DFT results

Task: estimate the HSE06 result for an Al atom (bonded to 1 H at 1.66 Å and 5 O at 1.80 to 2.01 Å; bonded to the added H; 3.6 Å into the amorphous Al2O3 from the interface at the N face (000-1) of GaN) at interstitial H (charge -1; 3.2 Å into the amorphous Al2O3 from the interface at the N face (000-1) of GaN) in a stack of (0001) GaN capped with Al₂O₃ (remark: one small model of the interface; the glass has partly ordered; includes a wider rearrangement of the stack).
Answer: q_Al (IAO, ground state) 1.18 e

Q: What does HSE06 give for an Al atom (bonded to 4 N at 1.88 to 1.96 Å; 1.9 Å from the defect's centre; 1.3 Å into the Al0.25Ga0.75N from the interface at the N face (000-1) of Al0.25Ga0.75N) at an N dangling bond (backed by two Al and one Ga) (charge 0; spin moment 1 μB; 1.0 Å into the Al0.25Ga0.75N from the interface at the N face (000-1) of Al0.25Ga0.75N) in a stack of polar-oriented Al₀.₂₅Ga₀.₇₅N with Si₃N₄ overlayers (remark: one small model of the interface)?
A: The q_Al (IAO, ground state) is 1.11 e.